{"formula": "Cu3Te2O6F2", "sg": "C2/m, monoclinic", "xc": "r2SCAN+U+rVV10", "Te–O nearest-neighbor distance [Å]": 1.83, "Cu–F nearest-neighbor distance [Å]": 1.91, "Cu–O nearest-neighbor distance [Å]": 1.91}
{"formula": "Ag2MgCa6", "sg": "Immm, orthorhombic", "xc": "r²SCAN", "nearest-neighbour Ag–Ag distance [Å]": 2.91, "Ca–Ag nearest-neighbor distance [Å]": 3.07, "Mg–Ag nearest-neighbor distance [Å]": 3.22, "Ca–Mg nearest-neighbor distance [Å]": 3.45}
{"formula": "NaRb2AsO4", "sg": "P21/m, monoclinic", "xc": "r²SCAN", "As–O nearest-neighbor distance [Å]": 1.69, "Na–O nearest-neighbor distance [Å]": 2.25, "Rb–O nearest-neighbor distance [Å]": 2.78}
{"formula": "Pr2Pd3Ge5", "sg": "Ibam", "xc": "r²SCAN", "Pd–Ge nearest-neighbor distance [Å]": 2.45, "Pr–Ge nearest-neighbor distance [Å]": 3.09}
{"formula": "Sc2ZrNi9", "sg": "P63/mmc", "xc": "r²SCAN", "nearest-neighbour Ni–Ni distance [Å]": 2.37, "Sc–Ni nearest-neighbor distance [Å]": 2.72, "Zr–Ni nearest-neighbor distance [Å]": 2.75}
{"formula": "In2Ag3Ca", "sg": "Cmcm, orthorhombic", "xc": "r²SCAN", "nearest-neighbour Ag–Ag distance [Å]": 2.74, "Ag–In nearest-neighbor distance [Å]": 2.78, "Ca–Ag nearest-neighbor distance [Å]": 3.10}
{"formula": "Ba2Ge2Se5", "sg": "Pnma, orthorhombic", "xc": "r2SCAN+rVV10", "Ge–Se nearest-neighbor distance [Å]": 2.33, "Ba–Se nearest-neighbor distance [Å]": 3.35}
{"formula": "Ba2Ni5Ge3", "sg": "Ibam", "xc": "r²SCAN", "Ni–Ge nearest-neighbor distance [Å]": 2.30, "Ba–Ni nearest-neighbor distance [Å]": 3.23}
{"formula": "Pu3Sc3LiS8", "sg": "R-3m, rhombohedral", "xc": "r²SCAN", "Sc–S nearest-neighbor distance [Å]": 2.61, "Li–S nearest-neighbor distance [Å]": 2.66, "Pu–S nearest-neighbor distance [Å]": 2.77}
{"formula": "Y6CoNi", "sg": "Pmc21", "xc": "r²SCAN", "Y–Co nearest-neighbor distance [Å]": 2.63, "Y–Ni nearest-neighbor distance [Å]": 2.71}
{"formula": "Rh2Zr2Sc", "sg": "Cmcm, orthorhombic", "xc": "r²SCAN", "Zr–Rh nearest-neighbor distance [Å]": 2.75, "Sc–Rh nearest-neighbor distance [Å]": 2.84}
{"formula": "Ti2Rh5Ga", "sg": "Pbam", "xc": "r²SCAN", "Rh–Ga nearest-neighbor distance [Å]": 2.53, "Ti–Rh nearest-neighbor distance [Å]": 2.63}